DFT results

- atomic S on the Si-terminated tetragonal MoSi2(112) surface, S at its most stable site, 1.2 atoms/nm²: RPBE on rescaled rev-vdW-DF2 geometries (remark: the same calculation in rev-vdW-DF2 missed its lab check on pure metals) binding energy of S on the surface with respect to gaseous H2S − H2 (negative when exothermic) -0.94 eV
- BH3 adsorbed on the amorphous SiO2 surface carrying 4.1 OH per square nanometre, molecular adsorption, coverage 0.69 nm⁻²: HSE06-D3//r2SCAN+rVV10 (remark: the same calculation in r2SCAN+rVV10 missed its lab check; one small patch, and a learned potential made the glass; the surface is metastable, as it has a lower form; at best metastable, as a reacted form is lower in r2SCAN+rVV10) E_ads (vs. ½ B2H6) 0.08 eV
- AlCl3 precursor or reactant on an unpassivated cubic TaN (100) surface, distorted, molecular adsorption, coverage 0.65 nm⁻²: rev-vdW-DF2 (remark: the same calculation in r2SCAN+rVV10 missed its lab check; the thin slab distorts; the surface is metastable, as it has a lower form) E_ads (vs. ½ Al2Cl6) -2.35 eV
- clean AlN(10-10) surface, reaction GaH(g) → GaH* (adsorption of a growth species), surface supercell of 1.23 nm²: rev-vdW-DF2//r2SCAN+rVV10 (remark: not checked against measurements) adsorption energy (negative values indicate binding) -2.18 eV
- AlMe3 adsorbed on a free monolayer of MoSe2, molecular adsorption, coverage 0.66 nm⁻²: RPBE-D3//r2SCAN+rVV10 (remark: not checked against measurements) E_ads (vs. ½ Al2Me6) -0.20 eV
- one Cl2 molecule on free-standing monolayer h-BN with a four-atom hole (one N and its three neighbours) whose 6 rim atoms are replaced by O: RPBE-D3(0) on r2SCAN+rVV10 geometries (remark: r2SCAN+rVV10 missed its lab check on the few such cases measured) adsorption energy E_ads in the physisorbed state (negative when bound) -0.203 eV, energy in the potential well inside the pore with respect to the isolated gas species 1.63 eV
- AlCl3 on bare (11-20)-oriented 4H-SiC, molecular adsorption, coverage 0.93 nm⁻²: r2SCAN+rVV10 (remark: this method missed its lab check) E_ads (vs. ½ Al2Cl6) -2.90 eV
- atomic N on the Si-terminated ZrSi2(021) surface, axes c < a < b, 1.6 N atoms/nm², most stable site: r2SCAN+rVV10 on rescaled rev-vdW-DF2 geometries (remark: the same calculation in rev-vdW-DF2 missed its lab check on pure metals) energy of adsorption per nitrogen atom from NH3 gas with 3/2 H2 gas given off (negative for an exothermic process) -0.19 eV
- Ar/V_C-graphene (one Ar atom, single vacancy, free-standing sheet): RPBE-D3(0) on r2SCAN+rVV10 geometries (remark: r2SCAN+rVV10 missed its lab check on the few such cases measured) adsorption energy E_ads in the physisorbed state (negative when bound) -0.081 eV
- adatom of silicon on the NiAl(110) surface terminated by a mixed aluminum–nickel layer, Si at its most stable site, 1.4 atoms/nm²: RPBE on rescaled rev-vdW-DF2 geometries (remark: the same calculation in rev-vdW-DF2 missed its lab check on pure metals) adsorption energy (Si taken from solid Si, negative if exothermic) 0.29 eV
- one NH3 molecule on free-standing graphene with a six-atom hole (one ring): r2SCAN+rVV10 (remark: r2SCAN+rVV10 missed its lab check on the few such cases measured; the molecule can also react with the sheet) adsorption energy E_ads in the physisorbed state (negative when bound) -0.215 eV
- AlMe3 adsorbed on chlorinated rutile TiO2(110), with 2.6 terminal Cl and 2.6 bridging Cl per nm², molecular adsorption, coverage 0.87 nm⁻²: r2SCAN+rVV10 (remark: not checked against measurements; depends on the slab's thickness; at best metastable, as a reacted form is lower in r2SCAN+rVV10) E_ads (vs. ½ Al2Me6) -0.62 eV
- clean GaN(000-1)-2×2 with Ga adatoms, reaction GaCH3(g) → GaCH3* (adsorption of a growth species), 1.05 nm² cell: RPBE//r2SCAN+rVV10 (remark: not checked against measurements; a bond of the slab itself opens; includes a rearrangement of the surface) adsorption energy (negative values indicate binding) -2.58 eV
- atomic N on the Si-terminated tetragonal WSi2(112) surface, 1.2 N atoms/nm², most stable site: rev-vdW-DF2 (remark: this method missed its lab check on pure metals) energy of adsorption per nitrogen atom from NH3 gas with 3/2 H2 gas given off (negative for an exothermic process) -0.13 eV
- one Ar atom on free-standing monolayer h-BN with a ten-atom hole (two fused rings) whose 8 rim atoms each carry one H, the relaxed defect's two sides differ, and one is called the upper: RPBE-D3(0) on r2SCAN+rVV10 geometries (remark: r2SCAN+rVV10 missed its lab check on the few such cases measured) adsorption energy (in its physisorption well on the upper side, negative if bound) -0.097 eV
- BH3 on mono-H-terminated Si(100)-(2×1), both dimer atoms carrying one H each, molecular adsorption, coverage 0.85 nm⁻²: ωB97M-V//r2SCAN+rVV10 (remark: not checked against measurements) E_ads (vs. ½ B2H6) 0.26 eV
- adsorbed BH3 on bare W(110), molecular adsorption, coverage 0.88 nm⁻²: vdW-DF2 (remark: the same calculation in r2SCAN+rVV10 missed its lab check) E_ads (vs. ½ B2H6) -1.41 eV
- hydrogen atom adsorbed on the Si termination of CoSi2(111), H at its most stable site, 2.0 atoms/nm²: BEEF-vdW on rescaled rev-vdW-DF2 geometries (remark: the same calculation in rev-vdW-DF2 missed its lab check on pure metals; the thin clean slab is slightly more stable with its upper planes slid) reaction energy for 1/2 H2(g) → H(ads) (negative means exothermic) -0.21 eV
- BH3 on an initially clean (100) surface of TiN, molecular adsorption, coverage 0.86 nm⁻²: r2SCAN+rVV10 (remark: this method missed its lab check) E_ads (vs. ½ B2H6) -1.45 eV
- clean GaAs(111)B-2×2, reaction GaCH3(g) → GaCH3* (adsorption of a growth species), 1.66 nm² cell: HSE06-D3(BJ)//r2SCAN+rVV10 (remark: not checked against measurements; a bond of the slab itself opens) adsorption energy (negative values indicate binding) -2.14 eV
- AlMe2Cl adsorbed on Ge(111) with one Cl on each top Ge atom, molecular adsorption, coverage 0.80 nm⁻²: r2SCAN+rVV10 (remark: not checked against measurements) adsorption energy with respect to 1/2 (AlMe2Cl)2(g) 0.34 eV
- atomic S on the Si-terminated C54-TiSi2(111) surface, axes a < b < c, 1.5 S atoms/nm², most stable site: RPBE on rescaled rev-vdW-DF2 geometries (remark: the same calculation in rev-vdW-DF2 missed its lab check on pure metals; the clean surface is partly reconstructed) binding energy of S on the surface with respect to gaseous H2S − H2 (negative when exothermic) -0.96 eV
- AlMe2Cl adsorbed on bare hexagonal La2O3(0001), molecular adsorption, coverage 0.83 nm⁻²: HSE06-D3//r2SCAN+rVV10 (remark: not checked against measurements) adsorption energy with respect to 1/2 (AlMe2Cl)2(g) -2.46 eV
- AlCl3 adsorbed on the amorphous InGaZnO4 surface carrying 6.9 OH per square nanometre, molecular adsorption, coverage 0.86 nm⁻²: rev-vdW-DF2//r2SCAN+rVV10 (remark: not checked against measurements; one small patch, and a learned potential made the glass; the surface is metastable, as it has a lower form; a bond of the surface opens) E_ads (vs. ½ Al2Cl6) -1.89 eV
- one Ne atom on free-standing monolayer h-BN with a ten-atom hole (two fused rings) whose 8 rim atoms each carry one H, the relaxed defect's two sides differ, and one is called the upper: RPBE-D3(0) on r2SCAN+rVV10 geometries (remark: r2SCAN+rVV10 missed its lab check on the few such cases measured) adsorption energy (in its physisorption well on the upper side, negative if bound) -0.056 eV
- AlCl3 adsorbate on an unpassivated Si0.5Ge0.5(100) substrate, p(2×2) buckled-dimer reconstruction, molecular adsorption, coverage 0.82 nm⁻²: r2SCAN+rVV10 (remark: this method missed its lab check; one random arrangement of the alloy) E_ads (vs. ½ Al2Cl6) -1.31 eV
- one He atom on free-standing graphene with a Stone-Wales defect: HSE06-D3(BJ) on r2SCAN+rVV10 geometries (remark: r2SCAN+rVV10 missed its lab check on the few such cases measured) adsorption energy E_ads in the physisorbed state (negative when bound) -0.021 eV
- atomic N on the Cu(100) surface, 1.7 N atoms/nm², most stable site: RPBE on rescaled rev-vdW-DF2 geometries (remark: the same calculation in rev-vdW-DF2 missed its lab check on pure metals) energy of adsorption per nitrogen atom from NH3 gas with 3/2 H2 gas given off (negative for an exothermic process) 1.78 eV
- AlMe2Cl adsorbed on bare monoclinic ZrO2(-111), molecular adsorption, coverage 0.75 nm⁻²: RPBE-D3//r2SCAN+rVV10 (remark: not checked against measurements) adsorption energy with respect to 1/2 (AlMe2Cl)2(g) -1.70 eV
- one H2 molecule on free-standing monolayer 1H-WSe2 with two Se vacancies, one in each face and as close as they can be: RPBE-D3(0) on r2SCAN+rVV10 geometries (remark: r2SCAN+rVV10 missed its lab check on the few such cases measured; the molecule can also react with the sheet) adsorption energy E_ads in the physisorbed state (negative when bound) -0.118 eV
- adsorbate-free GaP(001) in the 2×4 mixed-dimer structure, reaction GaCH3(g) → GaCH3* (adsorption of a growth species), surface supercell of 2.36 nm²: HSE06-D3(BJ)//r2SCAN+rVV10 (remark: not checked against measurements; a bond of the slab itself opens) adsorption energy (negative values indicate binding) -2.06 eV
- atomic Si on the Al-terminated θ-CuAl2(001) surface, Si at its most stable site, 1.4 atoms/nm²: r2SCAN+rVV10 on rescaled rev-vdW-DF2 geometries (remark: the same calculation in rev-vdW-DF2 missed its lab check on pure metals) adsorption energy (Si taken from solid Si, negative if exothermic) 0.04 eV